Calculated properties

| crystal | method | result |
|---|---|---|
| N(CH3)3 adsorbate on D0₂₃-type ZrAl3(110), Al termination | rev-vdW-DF2 | ZPE change on adsorption 0.07 eV; net charge of the adsorbed species by Bader analysis -0.11 e; adsorption-induced work function shift Δφ for a surface area of 1.47 nm² per adsorbate -0.82 eV; highest harmonic wavenumber of the adsorbate 3025 cm-1 |
| Al(CH3)2I* on Al/Cu-terminated η2-CuAl(001), Miller indices in the b < c < a setting | rev-vdW-DF2 | ZPE change on adsorption 0.01 eV; net charge of the adsorbed species by Bader analysis -0.30 e; adsorption-induced work function shift Δφ for a surface area of 1.23 nm² per adsorbate 0.05 eV; highest harmonic wavenumber of the adsorbate 3011 cm-1 |
| CH3OH surface species on a Ni2Al3(10-11) slab with aluminum termination | rev-vdW-DF2 | ZPE change on adsorption 0.04 eV; net charge of the adsorbed species by Bader analysis -0.16 e; adsorption-induced work function shift Δφ for a surface area of 1.21 nm² per adsorbate -0.56 eV; highest harmonic wavenumber of the adsorbate 3265 cm-1 |